Li9PN2 (R-3m, No. 166); PET-OMAD-S+D3(BJ) (machine-learned potential) (remark: doubtful: the cell and its end members may not have kept one structure); E_mix (ref. Li3N and Li3P, both P6/mmm): 62.36 meV atom⁻¹